DFT results

NaCu3Se2 (space group P-3m1) by DFT-PBEsol -> volume 21.9 Å³ per atom
WMoRh2 (space group P4/mmm) by DFT (LDA) -> volume 14.1 Å³ per atom
Ca4YScS6 (space group C2/m) by DFT-PBEsol -> formation energy -2.15 eV per atom
Co₂YP₂ (space group No. 139) by PET-OMat-S (machine-learned potential) (remark: without LO-TO splitting) -> highest zone-center phonon frequency 372 cm⁻¹